formula, symmetry, functional, remark, result
trigonal ZrN₂O₆F₂, P3̄m1, rVV10, doubtful, hole eff. mass (directional harmonic avg.) 2.779 mₑ
Al4AsSb3, P-4m2, LDA, -, hole eff. mass (directional harmonic avg.) 0.168 mₑ
In3GaTeSeS2, Cm, r2SCAN+D3(BJ), -, hole eff. mass (directional harmonic avg.) 0.288 mₑ; highest Γ-point phonon frequency of the simulation cell 310.8 1/cm; formation energy referenced to the Cm phases of Ga₄TeSeS₂ and In₄TeSeS₂ -0.196 meV atom⁻¹
trigonal Na₂ThBr₃Cl₃, P31m, HSE06+D3(BJ), doubtful, hole eff. mass (directional harmonic avg.) 2.155 mₑ
MgIn2S4, I-42m, GGA-PBEsol, doubtful, hole eff. mass (directional harmonic avg.) 0.490 mₑ
MgInAlS4, I-4, r²SCAN, doubtful, hole eff. mass (directional harmonic avg.) 1.684 mₑ
orthorhombic BaAl₂Te₂Se₂, Pnc2, GGA-PBEsol, -, hole eff. mass (directional harmonic avg.) 0.512 mₑ; G_Hill 15.21 GPa; E_Hill 38.32 GPa; νH 0.260; polycrystalline P-wave velocity 3.181 km s⁻¹
monoclinic ordered Hf₀.₂Zr₀.₈S₂, C2/m, r2SCAN+rVV10, -, hole eff. mass (directional harmonic avg.) 0.789 mₑ
V2MoWO10, P-4, rVV10, not the ground state; doubtful: the gap is so narrow that the bands may be inverted, hole eff. mass (directional harmonic avg.) 2.765 mₑ
trigonal YScCu₂O₄, P3̄m1, EV93, doubtful, hole eff. mass (directional harmonic avg.) 5.576 mₑ
rhombohedral RbAgF₂, R3̄m, mTASK, doubtful, hole eff. mass (directional harmonic avg.) 5.114 mₑ
LaSeF, P-6m2, GGA-PBEsol, -, hole eff. mass (directional harmonic avg.) 0.482 mₑ; G_Hill 44.26 GPa; E_Hill 113.8 GPa; C11 172.0 GPa; C12 90.61 GPa
triclinic RbAsCl₃F, P1, WC, doubtful, hole eff. mass (directional harmonic avg.) 2.279 mₑ
CsRbMg2As2, P4mm, GGA-PBEsol, -, hole eff. mass (directional harmonic avg.) 0.602 mₑ; G_Hill 15.98 GPa; E_Hill 38.76 GPa; C11 61.26 GPa; C12 7.72 GPa
monoclinic Na₂Ge₂O₅, C2/m, r2SCAN+D3(BJ)-ATM, -, hole eff. mass (directional harmonic avg.) 2.747 mₑ
orthorhombic Cs₃TaO₂S₂, Imm2, PBEsol+U, doubtful, hole eff. mass (directional harmonic avg.) 2.761 mₑ
rhombohedral Sc₂ZnTiO₆, R3̄, MS-B86bl, -, hole eff. mass (directional harmonic avg.) 1.137 mₑ
BaSrTe2O8, R-3, MS-PBEl, doubtful, hole eff. mass (directional harmonic avg.) 3.703 mₑ
orthorhombic In₆P₅As, C222, r²SCAN, -, hole eff. mass (directional harmonic avg.) 0.144 mₑ
tetragonal CaGa₂SiN₄, I4̄2m, r²SCAN, -, hole eff. mass (directional harmonic avg.) 1.028 mₑ
monoclinic Sr₆Sb₂AsBr₃, C2/m, r2SCAN+D3(BJ), -, hole eff. mass (directional harmonic avg.) 0.667 mₑ
TlMgScCl6, P312, LDA, -, hole eff. mass (directional harmonic avg.) 0.770 mₑ
triclinic Si₃CO₈, P1, N12, doubtful, hole eff. mass (directional harmonic avg.) 6.075 mₑ
monoclinic Ca₃Al₂GaSi₂TaO₁₄, C2, LDA, doubtful, hole eff. mass (directional harmonic avg.) 3.247 mₑ